Simulation summary

hexagonal SrPdCd (P-6m2); BLYP; density of states within about 0.2 eV of the Fermi level: 0.459 states/eV per atom